DFT results

Calculations on CuMnRhO6 (space group C2/c) with r2SCAN+U yield a per-atom electron population of the occupied Cu(3d) states of 9.1, a centre of gravity of the occupied Cu 3d states with respect to the top of the valence band of -3.78 eV, a per-atom electron population of the occupied Mn(3d) states of 4.8, a centre of gravity of the occupied Mn 3d states with respect to the top of the valence band of -4.18 eV, a per-atom electron population of the occupied Rh(4d) states of 6.6 and a centre of gravity of the occupied Rh 4d states with respect to the top of the valence band of -4.47 eV.